Computed values

crystal  symmetry  case  functional  remark  result
a-In–Ga–Zn–O with cation ratio In:Ga:Zn = 1:1:2  -  O atom (bonded to 2 Ga and 1 Zn; 2.63 Å from the defect) (the higher in coupling of 2 such) at an O vacancy with one H 3.7 Å away (charge -1; as H on metal; the missing O was bonded to 2 Ga and 1 Zn; the metals nearest to the vacant site are Zn at 1.4 Å, In at 1.9 Å, Zn at 2.3 Å, Ga at 3.0 Å and Zn at 3.3 Å)  r2SCAN  such values missed their lab check; a learned potential made the glass; metals trap two of the electrons, and in HSE06 such forms are almost never as stable as charge +1  quadrupole coupling C_Q of ¹⁷O 6.17 MHz; field-gradient asymmetry η 0.63
Nb2N  P-31m  Y migration by the vacancy mechanism, on Nb's site, paired with a vacancy of Nb, rich limits set by the pure elements or spontaneous vacancies, ignoring other compounds  PBEsol on r2SCAN geometries  the same calculation in r2SCAN missed its lab check; diffusion in real samples may be far faster  activation energy of diffusion with equilibrium vacancies (Nb-rich) 6.47 eV; activation energy of diffusion with equilibrium vacancies (N-rich) 4.86 eV
AlAs  F-43m  interstitial Zn at the Al core of the 90° Shockley partial, Burgers vector 1/6⟨112⟩, line along ⟨110⟩, glide plane (111), core structure: glide set, with the double-period reconstruction, one defect per 16.1 Å of line  r2SCAN  -  distance from Zn to its nearest atom (at the core, charge +2) 2.44 Å; Löwdin charge of Zn (at the core, charge +2) 1.24 e; distance of its best site from the core's centre (charge +2) 1.3 Å; excess Voronoi volume of its best site in the clean core (charge +2) 1.3 %
gas-phase ligand exchange Ni(dmap)2 + SiH(CH3)3 → NiH(dmap) + Si(CH3)3(OCH(CH2N(CH3)2)(CH3))  -  dmap: 1-dimethylamino-2-propoxide  ωB97M-V//ωB97X-D3(BJ)  not checked against measurements; the saddle lies below the separated products  activation enthalpy at 298 K (from separated reactants, triplet path) 35.9 kJ/mol
amorphous SiO2 with 4.1 × 10¹⁴ OH groups/cm²  -  reaction O-H* + O-PO(OMe)2* → (O)2PO(OMe)* + MeOH (later ligand exchange; following O-H* + PO(OMe)3 → O-PO(OMe)2* + MeOH; the grafted P is bonded to one O of the surface), 1.45 nm² surface cell  r2SCAN+rVV10  one patch of a glass that a learned potential made  length of the new P-O bond in the product 1.58 Å; length of the new H-O bond in the product 0.96 Å
hydroxylated hexagonal La2O3(0001), with 10.0 OH per nm²  -  C atom (in C6H17N2OZr; bonded to 3 H and C; one of 2 alike) of the adsorbed product of the step O-Zr(NEtMe)3* + H2O → O-Zr(NEtMe)2(OH)* + HNEtMe (earlier: Zr(NEtMe)4 binds at O-H and loses NEtMe as HNEtMe), coverage 0.83 per nm²  r2SCAN on r2SCAN+rVV10 geometries  one of several forms of this termination; the surface is metastable, as it has a lower form; the product may have lower forms; a little less sure, as it converged slowly  Bader charge of C (with the core hole, counting its charge) -1.06 e; adsorbate's gain of Bader electrons with the core hole (which overstates the charge transfer) 0.12
amorphous InGaZnO4 with 6.9 OH per nm²  -  band of the Ga-O stretch of OH bonded to Ga (one mode per cell) at the reacting site before the step O-H* + O-SiH2(NEt2)* → (O)2SiH2* + HNEt2 (earlier: SiH2(NEt2)2 binds at O-H and loses NEt2 as HNEt2), 1.2 nm² cell  rev-vdW-DF2  such values missed their lab check in r2SCAN+rVV10; one small patch, and a learned potential made the glass  harmonic wavenumber 584 cm-1
thermal ALD of W on W(110) from W((CH3)3CN)2(N(CH3)2)2, then chd  -  doses: 10 Pa for 2 s then 100 Pa for 10 s, with 5 s purges, chd: 1,3-cyclohexadiene  a mean-field microkinetic model on RPBE//rev-vdW-DF2 (worse than guessing on published processes)  this model missed its lab check; the model has no sink for the precursor's carbon, so any that stays limits growth; no growth of W; that may be false, as this functional puts deposition too far uphill  net W growth per cycle (100 °C) 0.00 atoms/nm²
diamond-cubic germanium  Fd-3m  Rh_Ge center, minimum-energy configuration at every charge state  HSE06  the spin is unsure  relaxation volume (charge -1, Fermi level at the valence band top) -5.3 Å³; relaxation volume (charge -1, Fermi level at the conduction band bottom) -13.4 Å³; slope of the formation energy with tensile biaxial strain in the (001) plane (charge -1, Fermi level at the valence band top, minimum over orientations) -44 meV/%; slope of the formation energy with tensile biaxial strain in the (001) plane (charge -1, Fermi level at the valence band top, maximum over orientations) 68 meV/%; slope of the formation energy with tensile strain under uniaxial stress along [110] (charge -1, Fermi level at the valence band top, minimum over orientations) -107 meV/%; slope of the formation energy with tensile strain under uniaxial stress along [110] (charge -1, Fermi level at the valence band top, maximum over orientations) 64 meV/%
clean (110) facet of In0.5Ga0.5As  -  etch step CHF3(g) → CHF2 (on 1 As) + F (on 1 Ga) (CHF3 breaking its C-F bond), 1.46 nm² supercell  HSE06-D3(BJ)//r2SCAN+rVV10  not checked against measurements; the alloy is an ordered stand-in  activation barrier (from the adsorbed state) 1.42 eV; transition-state energy (relative to the separated reactants) 1.14 eV; reverse barrier 1.73 eV; overall barrier (largest rise from any state to a later one) 1.42 eV
gas-phase dissociative ionization e⁻ + Cu(hfac)2 → Cu(hfac) + hfac⁺ (rearranged) + 2 e⁻  -  hfac: hexafluoroacetylacetonato  B2GP-PLYP-D3(BJ)//ωB97X-D3(BJ)  not checked against measurements  thermochemical threshold energy at 0 K 12.80 eV
protonolysis reaction WBr5(g) + N2H4(g) → W(NH2NH)Br4(g) + HBr(g)  -  -  transition-state theory with Eckart tunneling on ωB97M-V//ωB97X-D3(BJ)  this method missed its lab check on rates; overstated, as the saddle lies below the reactants; strong spin-orbit coupling is left out  log10 of the rate constant in cm³ molecule⁻¹ s⁻¹ (100 °C, high-pressure limit) -12.2; log10 of the rate constant in cm³ molecule⁻¹ s⁻¹ (200 °C, high-pressure limit) -12.8; log10 of the rate constant in cm³ molecule⁻¹ s⁻¹ (300 °C, high-pressure limit) -13.2; log10 of the rate constant in cm³ molecule⁻¹ s⁻¹ (400 °C, high-pressure limit) -13.4
the aqueous equilibrium [Ce(H2O)8]³⁺ + C2H4NO2⁻ ⇌ [Ce(C2H4NO2)(H2O)6]²⁺ + 2 H2O  -  ligand, in any protonation state: acetohydroxamate  PBE0-D3(BJ)/SMD//B3LYP-D4 with 12 explicit outer waters  the same calculation in ωB97M-V/SMD missed its lab check; the method's mean absolute error on like measurements is 3.3 log units  log10 of the binding constant at 25 °C 7.8
an extra Fe atom in hydrogenated amorphous silicon carbonitride (SiCN:H) with 39% H  -  charge -1, Fermi level at mid-gap, mean over cells' lowest sites  r2SCAN  not checked against measurements; the glass is a bond-switching model  solution energy (against bulk Fe) 2.61 eV; solution energy (against a free Fe atom) -2.02 eV
a Si vacancy near the interface of SiO2 on Si0.5Ge0.5(001) strained to Si  -  0.9 Å into the Si0.5Ge0.5 from interface 1, at a site bonded to 1 Ge + 2 O + 1 Si  HISS  one site in one model; the defect moves or rebonds away from this site; not converged with the cell's size; the same calculation in HSE06 missed its lab check  transition level above valence band of Si0.5Ge0.5 (0/-1) 0.78 eV
interstitial Rh in amorphous Ta3N5  -  average of the lowest-energy sites of the cells  DD-PBE0 on r2SCAN geometries  not checked against measurements; a learned potential made the glass  transition level above valence band (+3/+1) 1.19 eV